Simulation summary

MnCr2TeO8 (Cmmm), (010) surface, 9.6 Å film | HSE06 hybrid DFT (remark: not the ground state; doubtful) | electron affinity (EA): 6.92 eV